| Crystal | Space group | Case | Theory | Remark | Result |
|---|---|---|---|---|---|
| Cs2SiSe4 | C2/m | holes | HSE06+SOC | - | thermopower at 900 K for a doping level of 1e+18 cm⁻³ 702 uV/K; thermopower at 900 K for a doping level of 1e+19 cm⁻³ 503 uV/K; thermopower at 900 K for a doping level of 1e+20 cm⁻³ 305 uV/K; thermopower at 900 K for a doping level of 1e+21 cm⁻³ 111 uV/K |
| Ti2ZrO6 | Cm, No. 8 | hole-type charge carriers | r²SCAN+SOC | - | thermopower at 900 K for a doping level of 1e+18 cm⁻³ 880 uV/K; thermopower at 900 K for a doping level of 1e+19 cm⁻³ 682 uV/K; thermopower at 900 K for a doping level of 1e+20 cm⁻³ 484 uV/K; thermopower at 900 K for a doping level of 1e+21 cm⁻³ 286 uV/K |
| BaSbSe2F | P-1, No. 2 | hole-type charge carriers | HSE06+SOC | - | thermopower at 900 K for a doping level of 1e+18 cm⁻³ 767 uV/K; thermopower at 900 K for a doping level of 1e+19 cm⁻³ 569 uV/K; thermopower at 900 K for a doping level of 1e+20 cm⁻³ 370 uV/K; thermopower at 900 K for a doping level of 1e+21 cm⁻³ 170 uV/K |
| AuP | Imma, No. 74 | electrons as charge carriers | r²SCAN+SOC | The undoped crystal's own electrons and holes change the coefficient by 10 μV/K or more up to 10¹⁸ per cm³ at 900 K, and the second set's often at heavier doping and lower temperature too. Those values hang on the gap, and on giving electrons and holes the same relaxation time. r2SCAN usually makes a gap too narrow. HSE06 gives these bands a gap of 1.19 eV | thermopower at 900 K for a doping level of 1e+18 cm⁻³ -328 uV/K; thermopower at 900 K for a doping level of 1e+19 cm⁻³ -331 uV/K; thermopower at 900 K for a doping level of 1e+20 cm⁻³ -168 uV/K |
| beta-Zr2N2S | - | hole-type charge carriers | HSE06+SOC | - | thermopower at 900 K for a doping level of 1e+18 cm⁻³ 534 uV/K; thermopower at 900 K for a doping level of 1e+19 cm⁻³ 338 uV/K; thermopower at 900 K for a doping level of 1e+20 cm⁻³ 153 uV/K |
| Cu2Ba2TeSF2 | P4mm, No. 99 | hole-type charge carriers | r²SCAN+SOC | - | thermopower at 900 K for a doping level of 1e+18 cm⁻³ 686 uV/K; thermopower at 900 K for a doping level of 1e+19 cm⁻³ 488 uV/K; thermopower at 900 K for a doping level of 1e+20 cm⁻³ 295 uV/K; thermopower at 900 K for a doping level of 1e+21 cm⁻³ 129 uV/K |
| sulphur trioxide (SO3) | P21/c, No. 14 | hole-type charge carriers | HSE06+SOC | - | thermopower at 900 K for a doping level of 1e+18 cm⁻³ 832 uV/K; thermopower at 900 K for a doping level of 1e+19 cm⁻³ 633 uV/K; thermopower at 900 K for a doping level of 1e+20 cm⁻³ 435 uV/K; thermopower at 900 K for a doping level of 1e+21 cm⁻³ 240 uV/K |
| ZrPbO4 | I41md, No. 109 | hole-type charge carriers | r²SCAN+SOC | - | thermopower at 900 K for a doping level of 1e+18 cm⁻³ 727 uV/K; thermopower at 900 K for a doping level of 1e+19 cm⁻³ 533 uV/K; thermopower at 900 K for a doping level of 1e+20 cm⁻³ 337 uV/K; thermopower at 900 K for a doping level of 1e+21 cm⁻³ 161 uV/K |